1. conversion of HBr and Ga(OH)₂(SbH₂)(H₂O) to GaBr(OH)₂(H₂O) and SbH₃ in an aqueous medium, 1 M in pure H2O, no dissociation, no explicit solvent waters: LC-ωPBE-D3(BJ)/SMD//B3LYP-D4 (remark: checked against only a few measurements) ΔrG(25 °C) -71.8 kJ/mol
2. Si(100)-(2×1) with coadsorbed NH₂ and H (one pair per dimer, all NH₂ along one edge of the dimer row), band of the wag of NH2 bonded to Si (mixed with the Si-N stretch of NH2 bonded to Si; 2 modes per cell) at the reacting site after the step N-H* + HfCl4 → N-HfCl3* + HCl, 1.2 nm² per periodic cell: rev-vdW-DF2 (remark: not checked against measurements; the product may have lower forms) out-of-plane IR intensity per cell 40 km/mol
3. copper [Fm3̄m], (111) cleavage through a layer of substitutional Zn on Cu sites, Γ_Zn = 4.52 nm⁻² (1 per 4 primitive 2D cells), cell charge q = 0, cleavage between atomic planes spaced by 2.06 Å, pre-cleavage state with Zn in the host: DFT (r2SCAN) net Bader charge of zinc 0.27 e, shortest Zn-Cu interatomic distance 2.527 angstrom, elongation along the sheet normal 0.06 angstrom
4. gaseous TiF3(NH3), name: amminetrifluorotitanium: ωB97X-D3(BJ) min. Ti-F distance (centre to ligand) 1.808 angstrom, longest center-to-ligand Ti–F distance 1.850 angstrom, internuclear separation R(Ti–N) 2.193 angstrom, θ_min(F–Ti–F) 113 °, largest angle subtended at Ti by two F atoms 130 °, narrowest F–Ti–N angle 89 °
5. gas-phase dissociation AsEt2⁻ → AsEt + C2H5⁻: ωB97M-V//ωB97X-D3(BJ) (remark: not checked against measurements) energy change on dissociation at 0 K 3.48 eV
6. scandium trialuminide [Pm3̄m], randomly located hydrogen interstitial defects (H_i), 12.0 per 100 host lattice sites, initially placed at the site picked by a machine-learned interatomic potential: DFT (PBEsol) (remark: the interstitials may not be on their most stable site) typical nearest-neighbour H–H separation 2.95 angstrom, typical interatomic distance from hydrogen to the closest scandium atom 1.92 angstrom, typical interatomic distance from hydrogen to the closest aluminum atom 1.83 angstrom, typical nearest-neighbour Sc–Sc separation 4.07 angstrom, typical interatomic distance from scandium to the closest aluminum atom 2.84 angstrom, typical nearest-neighbour Al–Al separation 2.81 angstrom
7. reduced-density amorphous InGaZnO₄ (ρ = 4.75 g cm⁻³), O atom (bonded to 2 In and 1 Zn; 2.52 Å from the defect) at an O vacancy (charge 0; the missing O was bonded to 3 In; nearest metals In at 1.9 Å, In at 2.0 Å, In at 3.0 Å, Zn at 3.3 Å and In at 3.6 Å): LAK on r²SCAN geometries (remark: such values missed their lab check; a learned potential made the glass) C_Q(¹⁷O) 4.93 MHz
8. clean TiN(100) versus NH₂/NH-terminated amorphous Si₃N₄ (4.3 and 4.3 nm⁻², respectively), initial uptake of bis(ethylcyclopentadienyl)ruthenium after the inhibitor acetic acid (100 Pa; a layer with a one-molecule gap in each cell wherever it stays), precursor pressure at the surface 10 Pa: transition-state theory on r²SCAN+rVV10 (no better than guessing on published processes) (remark: this method missed its lab check on sticking probabilities; first steps on ideal surfaces, not a film's selectivity; one patch of a glass that a learned potential made; the slab has a lower form; this approach missed its lab check on selectivity; uptake on Si3N4 is rough; uptake on TiN(100) is rough) log10(rate on TiN(100) / rate on Si₃N₄) at 250 °C 18.4, log10(rate on TiN(100) / rate on Si₃N₄) at 350 °C 15.5
9. the aqueous equilibrium [Co(H2O)6]³⁺ + C2H4O7P2⁴⁻ ⇌ [Co(C2H4O7P2)(H2O)3]⁻ + 3 H2O, ligand, in any protonation state: 1-hydroxyethane-1,1-diphosphonate: ωB97M-V/SMD//B3LYP-D4 with 12 explicit outer waters (remark: this method missed its lab check; the method's mean absolute error on like measurements is 1.8 log units; a ligand is largely a radical, so the oxidation state is only formal) log10 of the stability constant at 25 °C 24.6, ΔrG⦵(25 °C) -140.4 kJ/mol
10. amorphous InGaZnO_x (In/Ga/Zn molar ratio 1/1/2), O atom (bonded to 1 In and 3 Zn; 2.92 Å from the defect) at an O vacancy holding one H (charge -1; as H on metal; the missing O was bonded to 2 In and 2 Zn; nearest metals In at 1.7 Å, Zn at 1.9 Å, Zn at 2.0 Å, Zn at 2.6 Å and Zn at 3.3 Å): LAK on r²SCAN geometries (remark: such values missed their lab check; a learned potential made the glass; it may ionize in a larger cell; metals trap two of the electrons, and in HSE06 such forms are almost never as stable as charge +1; includes a lasting rearrangement of the glass) C_Q(¹⁷O) 1.19 MHz
11. clean α-Al₂O₃(0001) surface, reaction H2 → H* + H* (dissociative adsorption), in-plane supercell area 1.37 nm²: r²SCAN+rVV10 new H-O bond length in the product 0.97 angstrom, new H-Al bond length in the product 1.58 angstrom
12. NH₂/NH-terminated amorphous Si₃N₄ (4.3 NH₂/nm², 4.3 NH/nm²), reaction [C4H7O2]* + MoO2Cl2 → Cl* + [C4H7O2]MoO2Cl at a full inhibitor layer of butanoic acid (bound by nPrCOOH + NH2* → C4H7O2* + NH3; 4.3 per nm²), less one molecule per cell,, at a gas pressure of 10 Pa, in a 1.16 nm² simulation cell: transition-state theory on r²SCAN+rVV10 (remark: not checked against measurements; an unconfirmed saddle; its edge-sharing tetrahedra may be unusually reactive; one patch of a glass that a learned potential made; the slab has a lower form; with estimated vibrations) log10 of the site-normalized net reaction rate in s⁻¹ at 250 °C, with competing channels neglected -9.2, log10 of the site-normalized net reaction rate in s⁻¹ at 400 °C, with competing channels neglected -7.3, log10 of the site-normalized net reaction rate in s⁻¹ at 550 °C, with competing channels neglected -6.1
13. nickel monosilicide [Pnma], N at a vacancy trap on the Si sublattice: PBEsol on rescaled r²SCAN geometries (remark: not checked against measurements) log10 of the vacancy-to-host-atom ratio at which half of the nitrogen is trapped at 100 °C -11.3, log10 of the vacancy-to-host-atom ratio at which half of the nitrogen is trapped at 400 °C -6.5, log10 of the vacancy-to-host-atom ratio at which half of the nitrogen is trapped at 800 °C -4.3
14. O₂ adsorbate on a clean bixbyite In₂O₃(111) slab, molecularly adsorbed at 0.56 per nm²: r²SCAN+rVV10 (remark: not checked against measurements) energy of adsorption, negative when adsorption is favorable -0.27 eV
15. gaseous NiHCl: PBE0-D3(BJ) Ni-H bond distance, center to ligand 1.510 angstrom, Ni-Cl bond distance, center to ligand 2.105 angstrom, intrinsic atomic orbital charge on the central Ni 1.04 e, Bader partial charge on the Ni centre 0.91 e
16. 4H-silicon carbide, diffusion of the Bi_{Si}-Va_{Si} complex, path: the lowest for long-range travel within one plane, charge -2: hybrid DFT (HSE06) (remark: a rival form or path lies close; the supercell may bias an open shell's anisotropy; not checked against measurements) lowest eigenvalue of the saddle-point elastic dipole tensor relative to the orientation-averaged ground state (positive for lattice expansion) -14.1 eV, middle principal value of the elastic dipole difference between the transition state and the orientational average of the ground state, positive for expansion 12.3 eV, ΔP_max, largest principal elastic dipole of the transition state after subtracting the orientation-averaged ground-state dipole (positive for dilatation of the crystal) 34.1 eV